DFT results

WSnS4 (No. 164), P_S center (site 3 of 4), 1 out of 24
functional: rVV10
calculated gap between filled and empty levels: 0.000 eV

Mn2CoAl (No. 216), Sb_Al center, 12.5% Sb-doped
functional: DFT-PBEsol
remark: doubtful
calculated gap between filled and empty levels: 0.000 eV

AuAg5Te8 (No. 82), V_Ag⁰ center (next to 4 Te), 28-atom supercell
functional: TM
calculated gap between filled and empty levels: 0.000 eV

Zn2CrAl3O8 (No. 166), V_Zn⁰ center, 28-atom supercell
functional: DFT-HSE06
calculated gap between filled and empty levels: 0.986 eV
net spin moment of the cell: 4 μB
largest spin moment on one atom: 1.979 μB